First-principles data

Calculations on Zn$_3$InGaO$_6$ in R3m with mBJ (remark: doubtful: the differences between the cells may be largely numerical noise or rounding) yield a directional harmonic mean hole mass ⟨1/m$_h$*⟩⁻¹ of 1.540 m₀.
Calculations on Cd4GeSiO8 in P3m1 with AM05 yield a directional harmonic mean hole mass ⟨1/m$_h$*⟩⁻¹ of 1.426 m₀.
Calculations on AgH4YO4 in P2/m with PBE+D3(BJ) (remark: doubtful) yield a directional harmonic mean hole mass ⟨1/m$_h$*⟩⁻¹ of 2.413 m₀.
With PBEsol, we obtain for NaLiS2 in P63/mmc (remark: doubtful) a directional harmonic mean hole mass ⟨1/m$_h$*⟩⁻¹ of 0.843 m₀.